Calculated properties

When Pr2Pt3Si5 in Ibam is calculated with r2SCAN, the shear modulus is 72.9 GPa, the Young's modulus is 188 GPa, the Poisson ratio is 0.29, the density is 9.41 g/cm³, the hydrostatic bulk modulus is 147 GPa and the universal anisotropy index is 0.15.